Simulation summary

amorphous In-Ga-Zn oxide (In:Ga:Zn = 3:2:1), In atom (bonded to 6 O; 3.74 Å from the defect) at an O vacancy holding two H (charge 0; as two H on metals; the missing O was bonded to 2 In, 1 Ga and 1 Zn; nearest metals Zn at 1.9 Å, Ga at 2.1 Å, In at 2.5 Å, In at 3.1 Å and In at 3.6 Å)
functional: r2SCAN meta-GGA
remark: not checked against measurements; a learned potential made the glass; with the core hole its sign may differ
initial-state In 1s core-level shift (CLS) from the mean In binding energy in the defect-free film: -0.53 eV
In 1s binding energy shift without final-state effects, relative to the same atom in the absence of the defect: -0.20 eV

wurtzite-type GaN with zinc substituted on 25% and silicon on 25% of the cation sites, fully relaxed Ga24Zn12Si12N48 supercell, one special quasi-random structure
functional: r2SCAN meta-GGA
remark: not checked against measurements
a lattice parameter: 3.140 Å
cell length c: 5.109 Å

gas-phase dissociative electron attachment e⁻ + InMeCl2 → InCl2 + CH3⁻
functional: B2GP-PLYP-D3(BJ)//ωB97X-D3(BJ)
remark: not checked against measurements
thermochemical threshold E_th(0 K): 2.66 eV

nickel monoaluminide (NiAl) (No. 221), [100] tensile deformation with full transverse and shear relaxation
functional: r2SCAN meta-GGA
transverse strain perpendicular to the loading direction and to [010] at 1% tensile strain: -0.4 %
transverse strain perpendicular to the loading direction and to [010] at 2.5% tensile strain: -1.0 %
transverse strain perpendicular to the loading direction and to [010] at 5% tensile strain: -1.9 %
transverse strain perpendicular to the loading direction and to [010] at 7.5% tensile strain: -2.8 %
transverse strain perpendicular to the loading direction and to [010] at 10% tensile strain: -3.8 %
transverse strain perpendicular to the loading direction and to [010] at 12.5% tensile strain: -4.7 %

unsupported 4-cation-layer HfO2 (110) slab cleaved from the centrosymmetric orthorhombic Pbcn phase, 3 adsorbed H2O per face per 39 Å² surface unit cell, indices based on a 4.9 × 5.7 × 5.2 Å unit cell
functional: r2SCAN+rVV10
remark: not checked against measurements
surface stress f along the 5.20 Å cell axis (f > 0 for tension): -0.10 N/m
surface stress τ transverse to the 5.20 Å unit-cell edge (τ > 0 tensile): 0.75 N/m
magnitude of the surface shear stress along the 5.20 Å cell edge: 0.04 N/m

Ru65B35 (amorphous), generated by melt quenching
functional: r2SCAN on PBEsol geometries
remark: a learned potential made the glass
electronic DOS N(ε_F) per atom: 0.69 states/(eV atom)

Si dangling orbital (•Si≡Ge2Si) in the near-interface region of HfO2/SiO2 on (001)-oriented Si0.75Ge0.25 strained to the Si lattice, 0.6 Å into the Si0.75Ge0.25 from interface 4, the lower (001) face of Si0.75Ge0.25 against SiO2, total charge 0, reaction: Si• + H2 → Si-H + H
functional: HSE06 + transition-state theory with a kT/h prefactor
remark: one path at one site in one model; the released atom ends up bonded, not free; an end point may not be fully relaxed; more than one step, with one saddle converged; this method missed its lab check
log10(k_f/s⁻¹) with zero-point energy correction at 125 °C: 1.8
log10(k_f/s⁻¹) with zero-point energy correction at 400 °C: 6.6

aqueous-phase scission by HF of the silicon–oxygen bond in Si(OH)3-OPO(OH)2 (a cluster representing phosphorus-doped silica glass), 3 additional explicit H₂O, etchant at 1 mol L⁻¹, associative reaction path
functional: ωB97M-V/C-PCM//B3LYP-D4
remark: this method missed its lab check
Gibbs free energy of activation ΔG‡ at 25 °C for the greatest climb from the reactants or any previously reached minimum: 36.3 kJ/mol
log₁₀(k_TST/s⁻¹) per bond (25 °C, [etchant] = 1 M): 6.4

beta-Si3N4 (P63/m), interstitial O
functional: DD-RSH-CAM
remark: a lower state may be missing; the carriers may be the host's own; a charge may not be stable; this method missed its lab check
ε(+2/+1) − E_v: 0.51 eV
E_c − ε(+2/+1): 6.38 eV
ε(+1/0) − E_v: 0.98 eV
E_c − ε(+1/0): 5.90 eV

gaseous P(NMe2)2, name: bis(dimethylamido)phosphorus
functional: binary-encounter-Bethe (BEB) theory on Hartree-Fock orbitals with an ωB97M-V threshold
remark: not checked against measurements
total electron impact ionisation cross-section at 8 eV: 0.453 Å²
total electron impact ionisation cross-section at 10 eV: 0.983 Å²
total electron impact ionisation cross-section at 12 eV: 1.74 Å²
total electron impact ionisation cross-section at 15 eV: 3.30 Å²
total electron impact ionisation cross-section at 20 eV: 7.13 Å²
total electron impact ionisation cross-section at 30 eV: 13.0 Å²

Ta2 cluster on Co(0001), most favorable adsorption geometry found, cluster unreacted with the surface
functional: r2SCAN+rVV10
remark: this method missed its lab check
per-atom dissociation energy of the supported cluster into isolated adatoms: -0.04 eV
binding energy of one atom to the rest of the adsorbed cluster, relative to an isolated adatom (positive if bound): -0.07 eV
energy per atom above the bulk-metal reference: 1.77 eV
E_b/n relative to isolated gas-phase atoms (positive = bound): 6.53 eV

reaction CHF2CF2(g) + e⁻ → CHF2⁻(g) + CF2(g), parent molecule: 1,1,2,2-tetrafluoroethyl radical
functional: ωB97M-V//ωB97X-D3(BJ)
remark: not checked against measurements
thermochemical threshold E_th(0 K): 1.51 eV

dissociative electron ionisation of an isolated SiOI molecule giving neutral SiI, O⁺ and 2 outgoing electrons
functional: PBE0-D3(BJ)//ωB97X-D3(BJ)
remark: not checked against measurements
thermochemical threshold E_th(0 K): 19.34 eV

adsorbed CO2 on Ru(10-15)
functional: rev-vdW-DF2
shortest O–Ru bond length between adsorbate and surface: 2.13 Å
shortest C–Ru bond length between adsorbate and surface: 2.08 Å
largest O-C bond length inside the adsorbate: 1.34 Å

vacuum-separated Hf0.5Zr0.5O2 (001) slab containing 6 cation planes and constructed from the tetragonal structure (space group P42/nmc), indexed on a 3.6 × 3.6 × 5.2 Å cell, Hf and Zr in alternate planes, in-plane lattice relaxed, with areas as cut, bare
functional: HSE06 on r2SCAN+rVV10 geometries
remark: not checked against measurements; the film left that phase as it relaxed, and what it became depends on the search; the k-mesh can miss a band edge
E_vac − E_VBM averaged over both surfaces: 9.16 eV
E_vac − E_CBM averaged over both faces: 3.51 eV
theoretical E_g (counting any surface states): 5.64 eV

alpha-Al2O3 (R-3c), N on O's site next to a vacancy of O, charge +1, atom: Al with 4 O at 1.78 to 2.00 Å and 1 N at 1.87 Å, 1.9 Å from the defect
functional: r2SCAN ΔSCF
remark: such values missed their lab check, which had only other elements
Al 2p core-level shift (CLS) referenced to the ideal bulk crystal: -0.16 eV
Al 2p initial-state CLS vs. defect-free bulk: -0.08 eV
ΔE_B(Al 2p) due to final-state effects (vs. the pristine host): -0.08 eV

Σ55 (9-52)[11-2] symmetric tilt grain boundary in fcc Al
functional: RPBE
remark: not checked against measurements
interfacial work of separation: 1.35 J/m2

a-InZnO (In:Zn = 1:1), O atom (bonded to 4 Zn at 1.92 to 1.99 Å), defect-free quenched configuration #4
functional: HSE06 on r2SCAN geometries
remark: such values missed their lab check; a learned potential made the glass
¹⁷O C_Q: -1.16 MHz

scission of the Si-N bond of SiF3-NHSiH3 (a Si3N4 model cluster) by NH2O⁻ in aqueous solution, 3 additional explicit H₂O, etchant at 1 mol L⁻¹, associative reaction path
functional: LC-ωPBE-D3(BJ)/SMD//B3LYP-D4
remark: this method missed its lab check; the change with temperature is unreliable; ωB97M-V's Si-N barriers are far below those from measured etch rates
log₁₀(k_TST/s⁻¹) per bond (80 °C, [etchant] = 1 M): 6.8

low-density amorphous InGaZnO4 (4.75 g/cm³), Zn atom (bonded to 4 O; 3.75 Å from the defect) at interstitial H (charge -1; as H on metal; nearest metals Zn at 1.6 Å, In at 2.1 Å, Zn at 2.1 Å, Ga at 3.0 Å and In at 3.2 Å)
functional: HSE06 on r2SCAN geometries
remark: such values missed their lab check; a learned potential made the glass; usually not the lowest form at this charge
⁶⁷Zn quadrupole coupling constant (C_Q): 26.6 MHz

the gas-phase dissociation BBr3⁺ → BBr2⁺ + Br
functional: ωB97M-V//ωB97X-D3(BJ)
remark: not checked against measurements
energy of dissociation at 0 K: 0.89 eV

non-crystalline SiO2, reaction Si-O + HF → Si-F + H-O of one molecule with one Si-O bond, reaction product at one 1.62 Å bond chosen for a low-energy saddle point, where the attacked Si had 4 O neighbours and the leaving O had 2 Si, its other bond lying at 128° to this one
functional: r2SCAN+rVV10
remark: a learned potential made the glass
net atomic charge on the attacked Si (Bader): 3.27 e
partial charge (Bader) on the leaving O: -1.50 e
partial charge (Bader) on the molecule's F: -0.84 e
net Bader charge on the transferring H: 0.69 e

single Ti-for-Si substitution 4.4 Å under the mixed Co–Si termination of CoSi(100)
functional: BEEF-vdW on rescaled rev-vdW-DF2 geometries
remark: the same calculation in rev-vdW-DF2 missed its lab check on pure metals; the clean slab may be magnetic
substitution energy E_sub (Ti on the Si site, elemental solid reference states): 0.19 eV

an extra Ru atom in amorphous La2O3, charge +2, mean over cells
functional: r2SCAN+rVV10 on r2SCAN geometries
remark: not checked against measurements; a learned potential made the glass; a lower path may be missing; a saddle is unconfirmed; may be too low, as a lower state was found
ΔE‡ for 10 Å migration from the lowest-energy site: 5.43 eV

Nb4V2Si5 (Ibam), r2SCAN structure, axes c < a < b
functional: HSE06 + Boltzmann transport with a constant relaxation time
remark: the same calculation in r2SCAN missed its lab check on Hall coefficients for a constant mean free path; a component's sign depends on the scattering that is assumed
ordinary low-field Hall coefficient R_H for B ∥ a at 295 K (negative for electrons): -2.61 ×10⁻¹⁰ m³/C
low-field ordinary Hall constant at 295 K for a field applied along the b direction (positive if hole-like): -3.69 ×10⁻¹⁰ m³/C
ordinary Hall resistivity per unit field ρ_H/B at 295 K for weak B along c (negative for electron-like conduction): 1.44 ×10⁻¹⁰ m³/C
low-field ordinary Hall constant at 295 K, averaged over field directions (positive if hole-like): -1.62 ×10⁻¹⁰ m³/C

bare RuAl (110) substrate, surface Ru atom (bonded to 6 Al and 4 Ru, and to Si of the adsorbate; 0.1 Å above the adsorbate-free surface's top heavy atom; one of 2 alike) beside intact adsorbed SiCl2, θ = 1.00 nm⁻²
functional: PBEsol ΔSCF on r2SCAN+rVV10 geometries
remark: its lab check passed, but had no case like this; at best metastable, as a reacted form is lower
binding energy offset of the ruthenium 3d5/2 photoemission peak from the substrate's own peak: 0.09 eV

Al on Ti's site in a stack of amorphous Al2O3 between TiN(001) electrodes, in the interfacial atomic layer of the electrode at interface 1, 5 N and 1 O nearest neighbours, areal density 8.6×10¹³ cm⁻²
functional: HSE06 hybrid DFT
remark: one site in one model; a hybrid's energy for a metal is a doubtful reference; not checked against measurements
defect formation energy with E_F at the electrode's Fermi level, referenced to bulk fcc Al and hcp Ti: 1.47 eV

the gas-phase dissociative electron attachment e⁻ + SnFBr3 → SnFBr2 + Br⁻
functional: B2GP-PLYP-D3(BJ)//ωB97X-D3(BJ)
remark: not checked against measurements
thermochemical threshold E_th(0 K): -0.27 eV

gaseous SF2, name: sulfur difluoride
functional: binary-encounter-Bethe (BEB) theory on Hartree-Fock orbitals with an ωB97M-V threshold
remark: not checked against measurements
⟨σ_ion v⟩ for Maxwellian electrons at kT_e = 2 eV: 9.3e-17 m³/s
⟨σ_ion v⟩ for Maxwellian electrons at kT_e = 3 eV: 7.2e-16 m³/s
⟨σ_ion v⟩ for Maxwellian electrons at kT_e = 5 eV: 4.7e-15 m³/s
⟨σ_ion v⟩ for Maxwellian electrons at kT_e = 10 eV: 2.6e-14 m³/s

amorphous mixed oxide of indium, gallium and zinc in the atomic proportions 4:2:3, O atom (neighbours Zn at 2.05 Å (which has 4 O), In at 2.14 Å (5 O), In at 2.17 Å (6 O), In at 2.27 Å (5 O); 2.54 Å from the defect) at an O vacancy (charge 0; the missing O was bonded to 3 In and 1 Zn; nearest metals In at 1.7 Å, In at 2.1 Å, Zn at 2.4 Å, In at 2.7 Å and Zn at 3.1 Å)
functional: r2SCAN with a full core hole
remark: such values missed their lab check; a learned potential made the glass; it may ionize in a larger cell
O K-edge XANES onset shift (same atom, with defect minus without): -0.19 eV
centre-of-gravity shift of the O K-edge absorption spectrum with respect to the same atom in the defect-free cell: 0.15 eV

adsorbate-free Cu (111) facet, Al atom (bonded to 3 Cl, and to 3 Cu of the surface) of intact adsorbed AlCl3, θ = 1.14 nm⁻²
functional: r2SCAN ΔSCF on r2SCAN+rVV10 geometries
remark: its lab check passed, but had no case like this; its calibration, in a metal, may not carry over
E_B(Al 2p3/2) (E_F = 0, calibrated to one experimental line): 73.90 eV

gas-phase dissociative ionization e⁻ + Zr(allyl)Cl3 → Zr(allyl)Cl2 + Cl⁺ + 2 e⁻
functional: B2GP-PLYP-D3(BJ)//ωB97X-D3(BJ)
remark: not checked against measurements
thermochemical threshold E_th(0 K): 17.37 eV